DFT results

vdW-DF2 run on SnSi3C [R3m] finished: N(E) within ~0.4 eV of EF = 0.128 states/eV per atom
mBEEF run on La2ZrRh4Sb3 [P-4m2], neutral Sb interstitial, 30-atom cell finished: N(E) within ~0.4 eV of EF = 0.628 states/eV per atom
hybrid DFT (HSE06) run on Pt4Sn [I4/m], (1 1 0) surface, slab thickness = 8.9 Å finished: calculated band-gap energy = 0.0 eV
DFT (LDA) run on Ti5Si3O [P63/mcm] finished: N(E) within ~0.4 eV of EF = 0.559 states/eV per atom
DFT (r2SCAN) run on VNiGa [P63/mmc], neutral vanadium antisite on the gallium site, 36-atom simulation cell (remark: doubtful) finished: N(E) within ~0.4 eV of EF = 0.720 states/eV per atom, DOS spin polarization near EF = 9.59 %, total spin magnetic moment of the cell = 0.351 μ_B, maximum local spin moment = 1.648 μ_B
r²SCAN+D3(BJ)-ATM run on ScZn4Ga2 [P2/m] finished: atomic volume = 16 A^3/atom
DFT (r2SCAN) run on CdHgZn2Se4 [P1], neutral Cd-on-Hg antisite, 32-atom cell, from the pure elements finished: formation enthalpy = -1.0 eV
DFT (r2SCAN) run on Ag2Cu3 [P4/mmm], (1 0 0) surface, slab thickness = 9.7 Å finished: surface energy γ = 1.4 J m⁻²
hybrid DFT (HSE06) run on Sr2ScBiO6 [R-3], (11-20) surface, slab thickness = 8.7 Å finished: surface energy γ = 1.1 J m⁻²
DFT (r2SCAN) run on Ta6Ga5 [P63/mmc], neutral Ta vacancy (11-fold site), 44-atom cell finished: N(E) within ~0.4 eV of EF = 0.434 states/eV per atom
DFT-PBEsol run on BaWN3 [C2/m] finished: atomic volume = 17 A^3/atom
DFT (r2SCAN) run on Y6Ga6SeS2 [C2/m] finished: formation energy per atom = -1.4 eV per atom
vdW-DF-cx run on Nb2MoWB2 [Pm] (remark: doubtful: it includes the strain energy of another functional's geometry) finished: energy relative to the composition-weighted average of NbMoB and NbWB in their Cmcm forms = -2.296 meV/atom
HISS run on ordered Mg0.75Zn0.25O [Cm], (0 1 0) surface, slab thickness = 4.9 Å finished: calculated band-gap energy = 4.8 eV
DFT (r2SCAN) run on MgIn2Se4 [Fd-3m] finished: calculated largest energy gap near the Fermi level = 1.472 eV, calculated ε(lowest unoccupied) − ε(highest occupied) = 1.472 eV
DFT-PBEsol run on FeBi2 [I4/mcm], (1 0 1) surface, slab thickness = 8.7 Å finished: net spin moment = 0.8 μB per atom
DFT (LDA) run on rhombohedral graphite (carbon) [R-3m], P_C, on 1 of 64 sublattice sites (remark: doubtful: it includes the strain energy of another functional's geometry) finished: ΔE_sub = 3.4 eV
PET-OMAD-S (machine-learned potential) run on TiPd4Al3 [R-3m], Ge substituting for Al (site 1 of 2), 1 in 12 finished: ΔE_sub = 1.3 eV
PBE0@PBE run on Sr2HfSnO6 [I4/m], (1 0 0) surface, slab thickness = 5.7 Å finished: calculated lowest direct band-gap energy E_dir = 5.396 eV
DFT (LDA) run on Ti6MoCu [I4/mmm], neutral Mo vacancy, 32-atom cell finished: N(E) within ~0.4 eV of EF = 1.368 states/eV per atom
DFT (r2SCAN) run on CsPbTlBr6 [P312] (remark: doubtful) finished: directional harmonic mean hole mass ⟨1/mh*⟩⁻¹ = 9.091 m0
DFT (LDA) run on Rb2TcBr2I4 [C2/m] finished: N(E) within ~0.2 eV of EF = 1.330 states/eV per atom
rMS-RPBEl run on trichromium silicide [Pm-3n], Ag_Cr, on 1 of 24 sublattice sites finished: N(E) within ~0.4 eV of EF = 0.739 states/eV per atom
MVS run on ZrTiGe4O12 [C2], neutral Ti_i, 36-atom simulation cell finished: total spin magnetic moment of the cell = 0.000 μ_B, maximum local spin moment = 0.870 μ_B
rVV10 run on Ta4C2SeS3 [Pm] finished: formation energy per atom = -0.9 eV per atom
DFT (r2SCAN) run on CuVO3 [Cm] finished: calculated band-gap energy = 1.0 eV
hybrid DFT (HSE06) run on Cd3ZnS4 [Pm], Te substituting for S (site 1 of 8), 6.25% Te finished: unit-cell parameter a = 7.143 Å, b = 4.093 Å, lattice constant c = 13.63 Å, average distance from the dopant site to its 4 nearest neighbors = 2.719 Å, volumetric strain based on volume per atom = 2.202 %
MVS run on Al2C [P-3m1], (11-20) surface, slab thickness = 4.6 Å finished: N(E) within ~0.2 eV of EF = 0.327 states/eV per atom
DFT (LDA) run on MgIn2 [P-62m], (10-10) surface, slab thickness = 14.5 Å finished: WF = 3.7 eV
DFT (r2SCAN) run on D88 pentatitanium trisilicide, C_Si, dopant: C, 8.33% finished: unit-cell parameter a = 7.384 Å, lattice constant c = 5.089 Å, average distance from the dopant site to its 11 nearest neighbors = 2.637 Å, volumetric strain based on volume per atom = -2.258 %
DFT (LDA) run on Ru9Zn7Sb8 [Fm-3m] (remark: doubtful: it includes the strain energy of another functional's geometry) finished: formation energy per atom = -0.1 eV per atom
r²SCAN+SOC run on B2 ruthenium aluminide [Pm-3m] finished: N(E) within ~0.4 eV of EF = 0.738 states/eV per atom